Simulation summary

- gaseous Au(CNMe), name: (methyl isocyanide)gold: binary-encounter-Bethe (BEB) theory on Hartree-Fock orbitals with an ωB97M-V threshold (remark: not checked against measurements; Hartree-Fock's electronic state may differ from DFT's) total electron-impact ionization cross section at 50 eV 11.7 Å², total electron-impact ionization cross section at 70 eV 12.3 Å², total electron-impact ionization cross section at 100 eV 12.1 Å², total electron-impact ionization cross section at 200 eV 9.79 Å², total electron-impact ionization cross section at 500 eV 5.89 Å², total electron-impact ionization cross section at 1000 eV 3.61 Å²
- gaseous MoO(OH), name: hydroxooxomolybdenum: binary-encounter-Bethe (BEB) theory on Hartree-Fock orbitals with an ωB97M-V threshold (remark: not checked against measurements; Hartree-Fock's electronic state may differ from DFT's) total electron-impact ionization cross section at 50 eV 6.87 Å², total electron-impact ionization cross section at 70 eV 7.49 Å², total electron-impact ionization cross section at 100 eV 7.54 Å², total electron-impact ionization cross section at 200 eV 6.37 Å², total electron-impact ionization cross section at 500 eV 3.94 Å², total electron-impact ionization cross section at 1000 eV 2.44 Å²
- gaseous Sn(acac), name: (acetylacetonato)tin: binary-encounter-Bethe (BEB) theory on Hartree-Fock orbitals with an ωB97M-V threshold (remark: not checked against measurements) total electron-impact ionization cross section at 50 eV 16.9 Å², total electron-impact ionization cross section at 70 eV 17.8 Å², total electron-impact ionization cross section at 100 eV 17.3 Å², total electron-impact ionization cross section at 200 eV 13.7 Å², total electron-impact ionization cross section at 500 eV 8.09 Å², total electron-impact ionization cross section at 1000 eV 4.91 Å²
- gaseous VO, name: vanadium monoxide: binary-encounter-Bethe (BEB) theory on Hartree-Fock orbitals with an ωB97M-V threshold (remark: not checked against measurements; Hartree-Fock's electronic state may differ from DFT's) total electron-impact ionization cross section at 50 eV 5.05 Å², total electron-impact ionization cross section at 70 eV 5.26 Å², total electron-impact ionization cross section at 100 eV 5.16 Å², total electron-impact ionization cross section at 200 eV 4.30 Å², total electron-impact ionization cross section at 500 eV 2.68 Å², total electron-impact ionization cross section at 1000 eV 1.67 Å²